Computed values

r²SCAN+rVV10 gives the reaction 1/2 N2(g) → N(surface) on initially bare Mo(211), after adsorbing 12.4 N per nm² (0.97 nm² cell) (remark: this method missed its lab check; a rebuilt layer, which a real surface needn't reach; r2SCAN+rVV10's magnetism here may be an artefact) a mean energy of reaction for building up this coverage from zero of -1.59 eV and an average reaction energy from 8.3 per nm² to this coverage of -1.38 eV.
RPBE//r²SCAN+rVV10 gives the reaction H2S(g) → S(surface) + H2(g) on initially clean Rh(111) after adsorption of 12.1 S atoms per nm² (0.75 nm² cell) (remark: r2SCAN+rVV10 missed its lab check; a rebuilt layer, which a real surface needn't reach; r2SCAN+rVV10's magnetism here may be an artefact) a mean energy of reaction for building up this coverage from zero of -0.76 eV.
RPBE//r²SCAN+rVV10 predicts that the reaction HF(g) → HF(surface, split or whole) on 4H-SiC(000-1), with one H on each top C atom, after adsorbing 4.1 HF per nm² (0.98 nm² cell) (remark: r2SCAN+rVV10 missed its lab check on metals; a rebuilt layer, which a real surface needn't reach; on the hexagonally stacked one of this polytype's two terraces) has a mean energy of reaction for building up this coverage from zero of -0.78 eV and an average reaction energy from 3.1 per nm² to this coverage of -0.52 eV.
r²SCAN+rVV10 predicts that the reaction 1/2 S2(g) → S(surface) on initially clean Nb(110) after adsorption of 19.6 S atoms per nm² (0.92 nm² cell) (remark: this method missed its lab check; a rebuilt layer, which a real surface needn't reach) has a mean energy of reaction for building up this coverage from zero of -3.33 eV and an average reaction energy from 13.0 per nm² to this coverage of -2.89 eV.
RPBE//r²SCAN+rVV10 gives the reaction OH(surface) + HF(g) → F(surface) + H2O(g) on OH-terminated Si(111) face (OH:Si = 1:1 in the top layer) after 5.2 OH per nm² are replaced by F (1.15 nm² cell) (remark: r2SCAN+rVV10 missed its lab check on metals) a mean energy of reaction for building up this coverage from zero of -0.37 eV and an average reaction energy from 2.6 per nm² to this coverage of -0.36 eV.
rev-vdW-DF2//r²SCAN+rVV10 gives the reaction H(g) → H(surface) on H-saturated Ge(111) (one H bonded to each top Ge atom) after 3.2 H per nm² has been adsorbed (1.25 nm² cell) (remark: r2SCAN+rVV10 missed its lab check on metals; a rebuilt layer, which a real surface needn't reach) a mean energy of reaction for building up this coverage from zero of -2.13 eV.
rev-vdW-DF2//r²SCAN+rVV10 gives the reaction 1/2 N2(g) → N(surface) on initially clean Ag(111) after adsorption of 4.6 N atoms per nm² (0.86 nm² cell) (remark: r2SCAN+rVV10 missed its lab check; a rebuilt layer, which a real surface needn't reach) a mean energy of reaction for building up this coverage from zero of 2.65 eV and an average reaction energy from 3.5 per nm² to this coverage of 2.43 eV.
r²SCAN+rVV10 predicts that the reaction H(surface) + 1/2 Cl2(g) → Cl(surface) + 1/2 H2(g) on diamond(111), with one H on each top C atom, after replacing 18.3 H per nm² by Cl (0.88 nm² cell) (remark: this method missed its lab check on metals; a rebuilt layer, which a real surface needn't reach) has a mean energy of reaction for building up this coverage from zero of 1.13 eV.
r²SCAN+rVV10 gives the reaction H2S(g) → S(surface) + H2(g) on initially bare ZrN(100), after adsorbing 9.5 S per nm² (0.84 nm² cell) (remark: not checked against measurements; a rebuilt layer, which a real surface needn't reach; the slab may be too thin) a mean energy of reaction for building up this coverage from zero of -1.60 eV.
rev-vdW-DF2//r²SCAN+rVV10 gives the reaction NH2(surface) + HBr(g) → Br(surface) + NH3(g) on GaN(10-10), with one NH2 on each top Ga and one H on each top N, after replacing 4.1 NH2 per nm² by Br (0.99 nm² cell) (remark: not checked against measurements) a mean energy of reaction for building up this coverage from zero of -1.02 eV and an average reaction energy from 2.0 per nm² to this coverage of -0.91 eV.
rev-vdW-DF2//r²SCAN+rVV10 gives the reaction NH2(surface) + 1/2 F2(g) → F(surface) + 1/2 N2(g) + H2(g) on β-Si<sub>3</sub>N<sub>4</sub>(10-10) carrying NH<sub>2</sub> at 4.5 per nm² and NH at 4.5 per nm², with 1.5 NH<sub>2</sub> per nm² converted to F (1.32 nm² cell) (remark: not checked against measurements) a mean energy of reaction for building up this coverage from zero of -2.93 eV.
HSE06//r²SCAN+rVV10 gives the reaction OH(surface) + 1/2 Br2(g) → Br(surface) + 1/2 O2(g) + 1/2 H2(g) on hydroxylated α-Al2O3(0001), with 15.3 bridging OH per nm², after replacing 10.2 OH per nm² by Br (1.37 nm² cell) (remark: not checked against measurements; a rebuilt layer, which a real surface needn't reach) a mean energy of reaction for building up this coverage from zero of 2.43 eV.
rev-vdW-DF2//r²SCAN+rVV10 predicts that the reaction O(surface) + 2 HF(g) → 2 F(surface) + H2O(g) on originally bare rutile-type GeO<sub>2</sub>(110) slab with 2.8 O nm⁻² removed and 2 F added in place of each (1.07 nm² cell) (remark: not checked against measurements; sensitive to the slab's thickness) has a mean energy of reaction for building up this coverage from zero of -1.26 eV and an average reaction energy from 1.9 per nm² to this coverage of -1.11 eV.
r²SCAN+rVV10 predicts that the reaction Br(g) → Br(surface) on Br-covered InP(110) at a coverage of 8.2 Br atoms/nm², starting from the clean surface (1.47 nm² cell) (remark: this method missed its lab check on metals; a rebuilt layer, which a real surface needn't reach) has a mean energy of reaction for building up this coverage from zero of -2.75 eV.
RPBE//r²SCAN+rVV10 gives the reaction HI(g) → I(surface) + 1/2 H2(g) on initially bare Au(100), after adsorbing 11.9 I per nm² (1.34 nm² cell) (remark: r2SCAN+rVV10 missed its lab check; a lower structure may exist; a rebuilt layer, which a real surface needn't reach) a mean energy of reaction for building up this coverage from zero of -0.29 eV.
r²SCAN+rVV10 gives the reaction NH3(g) → N(surface) + 3/2 H2(g) on initially clean Ru(10-10) after adsorption of 1.1 N atoms per nm² (0.92 nm² cell) (remark: this method missed its lab check; r2SCAN+rVV10's magnetism here may be an artefact) a mean energy of reaction for building up this coverage from zero of 0.23 eV.
RPBE//r²SCAN+rVV10 predicts that the reaction 1/2 O2(g) → O(surface) on initially clean Ir(100) after adsorption of 27.2 O atoms per nm² (1.18 nm² cell) (remark: r2SCAN+rVV10 missed its lab check; a rebuilt layer, which a real surface needn't reach) has a mean energy of reaction for building up this coverage from zero of -0.86 eV and an average reaction energy from 20.4 per nm² to this coverage of -0.86 eV.
RPBE//r²SCAN+rVV10 predicts that the reaction H2S(g) → S(surface) + H2(g) on rearranged form of bare C54-TiSi2(001), after adsorbing 3.8 S per nm² (1.57 nm² cell) (remark: not checked against measurements; a rebuilt layer, which a real surface needn't reach) has a mean energy of reaction for building up this coverage from zero of -1.50 eV.
rev-vdW-DF2//r²SCAN+rVV10 gives the reaction 1/2 H2(g) → H(surface) on initially bare Si<sub>0.5</sub>Ge<sub>0.5</sub>(100)-p(2×2) with buckled dimers after adsorption of 1.6 H per nm² (1.23 nm² cell) (remark: r2SCAN+rVV10 missed its lab check on metals; one random arrangement of the alloy) a mean energy of reaction for building up this coverage from zero of -0.61 eV.
rev-vdW-DF2//r²SCAN+rVV10 gives the reaction HF(g) → HF(surface, split or whole) on tetragonal SrTiO<sub>3</sub>(001) with a SrO top layer, initially bare, after 7.4 HF per nm² are adsorbed (1.21 nm² cell) (remark: not checked against measurements; a rebuilt layer, which a real surface needn't reach) a mean energy of reaction for building up this coverage from zero of -1.74 eV and an average reaction energy from 5.0 per nm² to this coverage of -1.51 eV.
RPBE//r²SCAN+rVV10 predicts that the reaction HCl(g) → HCl(surface, split or whole) on initially bare Cu2O(111), after adsorbing 9.7 HCl per nm² (1.24 nm² cell) (remark: not checked against measurements; a rebuilt layer, which a real surface needn't reach) has a mean energy of reaction for building up this coverage from zero of -0.92 eV and an average reaction energy from 7.3 per nm² to this coverage of -0.76 eV.
r²SCAN+rVV10 gives the reaction O(surface) + F2(g) → 2 F(surface) + 1/2 O2(g) on fluorinated anatase TiO<sub>2</sub>(001) (F_term = 4.7 nm⁻²) after exchanging 0.8 O nm⁻² for 2 F each (1.28 nm² cell) (remark: not checked against measurements; a rebuilt layer, which a real surface needn't reach) a mean energy of reaction for building up this coverage from zero of -4.71 eV.
r²SCAN+rVV10 predicts that the reaction HCl(g) → Cl(surface) + 1/2 H2(g) on W(110), with half a layer of O in threefold hollows (2×1), after adsorbing 7.1 Cl per nm² (1.13 nm² cell) (remark: this method missed its lab check; a rebuilt layer, which a real surface needn't reach) has a mean energy of reaction for building up this coverage from zero of -1.23 eV.
HSE06//r²SCAN+rVV10 predicts that the reaction O(surface) + 2 HBr(g) → 2 Br(surface) + H2O(g) on initially bare rutile SnO2(110), after replacing 4.7 O per nm² by 2 Br each (1.29 nm² cell) (remark: not checked against measurements; sensitive to the slab's thickness) has a mean energy of reaction for building up this coverage from zero of -1.16 eV and an average reaction energy from 3.1 per nm² to this coverage of 0.16 eV.
HSE06//r²SCAN+rVV10 gives the reaction HF(g) → HF(surface, split or whole) on rearranged fluorinated h-La<sub>2</sub>O<sub>3</sub>(0001) (with F) plus 1.7 nm⁻² of adsorbed HF (1.20 nm² cell) (remark: not checked against measurements; a rebuilt layer, which a real surface needn't reach) a mean energy of reaction for building up this coverage from zero of -1.07 eV and an average reaction energy from 0.8 per nm² to this coverage of -1.20 eV.
r²SCAN+rVV10 predicts that the reaction H(g) → H(surface) on initially bare Co(0001), after adsorbing 1.6 H per nm² (0.63 nm² cell) (remark: this method missed its lab check) has a mean energy of reaction for building up this coverage from zero of -2.97 eV.
RPBE//r²SCAN+rVV10 gives the reaction NH3(g) → N(surface) + 3/2 H2(g) on initially clean Al(100) after adsorption of 12.6 N atoms per nm² (1.27 nm² cell) (remark: r2SCAN+rVV10 missed its lab check; a rebuilt layer, which a real surface needn't reach) a mean energy of reaction for building up this coverage from zero of -0.82 eV.
RPBE//r²SCAN+rVV10 predicts that the reaction HF(g) → HF(surface, split or whole) on initially clean monoclinic WO<sub>3</sub>(001) with 0.9 HF per nm² adsorbed (1.08 nm² cell) (remark: not checked against measurements) has a mean energy of reaction for building up this coverage from zero of -0.14 eV.
HSE06//r²SCAN+rVV10 predicts that the reaction HF(g) → HF(surface, split or whole) on amorphous HfO<sub>2</sub> surface with an initial OH density of 6.7 nm⁻², after uptake of 1.7 HF nm⁻² (1.20 nm² cell) (remark: not checked against measurements; a rebuilt layer, which a real surface needn't reach; one patch of a glass that a learned potential made) has an average reaction energy from 0.8 per nm² to this coverage of -1.72 eV.
RPBE//r²SCAN+rVV10 predicts that the reaction 1/2 F2(g) → F(surface) on initially bare Pd(111), after adsorbing 22.9 F per nm² (0.79 nm² cell) (remark: r2SCAN+rVV10 missed its lab check; a rebuilt layer, which a real surface needn't reach; r2SCAN+rVV10's magnetism here may be an artefact) has a mean energy of reaction for building up this coverage from zero of -1.57 eV and an average reaction energy from 15.3 per nm² to this coverage of -1.33 eV.
RPBE//r²SCAN+rVV10 gives the reaction 1/2 H2(g) → H(surface) on initially bare NbN(100), after adsorbing 20.6 H per nm² (0.78 nm² cell) (remark: not checked against measurements; a rebuilt layer, which a real surface needn't reach) a mean energy of reaction for building up this coverage from zero of -0.04 eV and an average reaction energy from 15.5 per nm² to this coverage of -0.12 eV.
(RPA+rSE)@PBEsol//r²SCAN+rVV10 predicts that the reaction HF(g) → HF(surface, split or whole) on α-quartz SiO2(10-10) with 7.6 vicinal silanols per nm², after adsorbing 0.8 HF per nm² (1.31 nm² cell) (remark: not checked against measurements) has a mean energy of reaction for building up this coverage from zero of -0.82 eV.